HfGeSi2O8 [C222]; DFT (PBEsol); transverse speed of sound in a polycrystal: 3.532 km/s; elastic Debye temperature: 541.2 K
Nb2MoReS8 [Pmm2]; GFN1-xTB (tight binding) (remark: doubtful: it relaxed to a cell whose proportions differ from the given one's by over 8%); density of states within about 0.4 eV of the Fermi level: 0.649 states/eV per atom; highest zone-centre vibration of the computed cell: 363.5 cm⁻¹